With r²SCAN, we obtain for an extra Ag atom in amorphous La2O3 (charge +1, Fermi level at mid-gap, mean over cells' lowest sites) (remark: not checked against measurements; a learned potential made the glass; the glass settled further in some cells) a solution energy referenced to bulk Ag of 0.97 eV and a solution energy relative to a free silver atom of -1.90 eV.

With optB86b-vdW on r²SCAN geometries, we obtain for a substitutional Na impurity at the Al site in PtAl$_2$ [Fm$\bar{3}$m] (chemical potentials bounded by the elemental phases or spontaneous vacancy formation, competing compounds not considered) (remark: not checked against measurements) a Na impurity formation energy in the Pt-rich limit, referenced to bulk Na of 0.51 eV and a Na impurity formation energy in the Al-rich limit, referenced to bulk Na of 1.84 eV.

Calculations on interstitial Na in ZrSi2 [Cmcm] with r²SCAN (remark: not checked against measurements; it pushes an atom of Si off its site) yield a solution energy of Na relative to bulk Na of 4.27 eV.

With HSE06 on r²SCAN geometries, we obtain for an Bi atom inserted into amorphous La$_2$O$_3$ (charge q = +5, E$_F$ − E$_{VBM}$ = E$_g$/2, mean of the per-cell minimum-energy sites) (remark: not checked against measurements; a learned potential made the glass; the glass settled further in some cells; charge or spin leaves the guest in some cells; this method may prefer other sites) a solution energy relative to a free bismuth atom of 0.75 eV.

With RPBE on r²SCAN geometries, we obtain for a substitutional vanadium impurity at the Ti site in TiAl$_3$ [I4/mmm] (chemical potentials bounded by the elemental phases or spontaneous vacancy formation, competing compounds not considered) (remark: not checked against measurements) a V impurity formation energy in the Ti-rich limit, referenced to bulk V of 0.47 eV and a V impurity formation energy in the Al-rich limit, referenced to bulk V of -1.08 eV.

Calculations on Ga on Ru's site in RuAl [Pm-3m] (rich limits set by the pure elements or spontaneous vacancies, ignoring other compounds) with r²SCAN (remark: not checked against measurements) yield a Ga impurity formation energy in the Ru-rich limit, referenced to bulk Ga of 0.31 eV and a Ga impurity formation energy in the Al-rich limit, referenced to bulk Ga of -1.11 eV.

With RPBE on r²SCAN geometries, we obtain for a substitutional Pt impurity at the Ti site in TiSi$_2$ [Cmcm] (remark: not checked against measurements) a defect formation energy of dissolved Pt, chemical potentials fixed by bulk Pt and bulk Ti of 2.40 eV.

With r²SCAN, we obtain for a substitutional Ta impurity at the Al site in NbAl$_3$ [I4/mmm] (most favorable crystallographically distinct site) (remark: not checked against measurements) a defect formation energy of dissolved Ta, chemical potentials fixed by bulk Ta and bulk Al of 1.37 eV.

Calculations on Rh on N's site in ZrN [Fm-3m] (rich limits set by the pure elements or spontaneous vacancies, ignoring other compounds) with r²SCAN (remark: not checked against measurements) yield a Rh impurity formation energy in the Zr-rich limit, referenced to bulk Rh of 2.33 eV and a Rh impurity formation energy in the N-rich limit, referenced to bulk Rh of 4.54 eV.

Calculations on an Co atom inserted into amorphous TeO$_2$ (charge q = -1, E$_F$ − E$_{VBM}$ = E$_g$/2, mean of the per-cell minimum-energy sites) with r²SCAN (remark: not checked against measurements; a learned potential made the glass; charge or spin leaves the guest in some cells) yield a solution energy referenced to bulk Co of 0.80 eV and a solution energy relative to a free cobalt atom of -3.83 eV.

With RPBE on r²SCAN geometries, we obtain for a substitutional Ti impurity at the Ta site in Ta$_2$C [P$\bar{3}$m1] (chemical potentials bounded by the elemental phases or spontaneous vacancy formation, competing compounds not considered) (remark: not checked against measurements) a Ti impurity formation energy in the Ta-rich limit, referenced to bulk Ti of -0.12 eV and a Ti impurity formation energy in the C-rich limit, referenced to bulk Ti of -1.11 eV.

With r²SCAN, we obtain for interstitial H in WSi$_2$ [I4/mmm] (most favorable position, H surrounded by 2 Si and 2 W atoms, with respect to H in gaseous H$_2$) (remark: not checked against measurements) a solution energy without ZPE correction of 1.47 eV and a zero-point-corrected energy of solution ΔE$_{sol}$ of 1.55 eV.